First-principles data

monoclinic strontium silver nickel fluoride SrAg2NiF6 (P2_1/c, #14), (001) facet, terminated by 2 F over SrNi, from the bulk band edges
functional: r2SCAN+U
ionization potential (IP): 5.83 eV

rhombohedral lithium calcium osmium oxide LiCa3OsO6 (R-3c, #167), (01-12) facet, terminated by half a layer of LiCa over O, from the bulk band edges
functional: r²SCAN
ionization potential (IP): 2.76 eV

orthorhombic calcium fluoride CaF2 (Pnma, #62), (001) facet, terminated by F over Ca, from the bulk band edges
functional: r²SCAN
ionization potential (IP): 8.04 eV
measured: CaF2 (Fm-3m): ionisation energy = 11.96 eV (printed as work function, Fermi energy plus half the gap)

monoclinic SrCu(SeO3)2 (C2/c, #15), (100) facet, terminated by O over Se, from the bulk band edges
functional: r²SCAN
ionization potential (IP): 6.21 eV